DFT results

According to DFT (PBEsol), the Ru-decorated Mo(110)–bcc Ta(110) coincidence interface (area per solute 0.63 nm², surface cell ratio 9:8, relative rotation 19.5°, residual Ta strain 1.1% / 1.1%) (remark: the same calculation in r2SCAN missed its lab check; an idealized interface, with no sites tried inside the Ta; an atom of the conductor has entered the other material) has a Rice-Wang change in the work of separation per solute atom (negative if embrittling) (solute on the Mo fracture surface) of -0.03 eV.
At the DFT (PBEsol) level, a solute Pd atom at the (111) pure twist boundary (Σ7 CSL) in fcc Cu (1 solute atom per 1.16 nm²) (remark: only its sign in r2SCAN was checked against measurements) shows a Rice-Wang change in the work of separation per solute atom (negative if embrittling) (solute at its most stable site on either fracture surface) of -0.15 eV.